{"compound": "Rh2Ni4In2BC", "space_group": "I4/mmm", "method": "HISS", "average volume per atom [Å3/atom]": 12.0}
{"compound": "tetragonal intermetallic TaMo4", "space_group": "#87", "method": "OFR2", "average volume per atom [Å3/atom]": 15.9}